## anatase (titanium(IV) oxide), Cu_{Ti}, charge +2, spin 5/2, about Cs symmetry, nucleus: Ti with 6 O at 1.83 to 2.32 Å, 3.33 Å from the atom with the most spin
hybrid DFT (HSE06) results
remark: hardly checked against measurements for such a metal; a lower, rearranged state exists
⁴⁷Ti hyperfine matrix eigenvalue with the smallest absolute value: 1.24 MHz
principal titanium-47 hyperfine parameter of intermediate magnitude: 1.33 MHz
⁴⁷Ti principal hyperfine coupling constant (largest in magnitude): 1.46 MHz
a_iso^core(⁴⁷Ti): -0.36 MHz